Simulation summary

According to rVV10, a sheet of CrSCl (bilayer, 180° twist, Cl on top of Cl) (remark: doubtful) has an electron affinity of 5.4 eV.